Calculations on VZrSiGe (space group Pmm2) (in the ZrTiSiGe lattice) with DFT-PBE yield a D(E) averaged from about 0.2 eV below to about 0.2 eV above EF of 0.626 states/eV per atom.
With WC, we obtain for CoRu2Nb (space group P4/mmm) a D(E) averaged from about 0.2 eV below to about 0.2 eV above EF of 1.078 states/eV per atom and an average band velocity magnitude at EF of 4.071 10⁵ m/s.
With DFT-r2SCAN, we obtain for Ga2RuSc (space group Fm-3m) a D(E) averaged from about 0.2 eV below to about 0.2 eV above EF of 0.401 states/eV per atom and an average band velocity magnitude at EF of 5.737 10⁵ m/s.
Calculations on Co2RuSi6 (space group Immm) with DFT (LDA) yield a D(E) averaged from about 0.2 eV below to about 0.2 eV above EF of 0.450 states/eV per atom.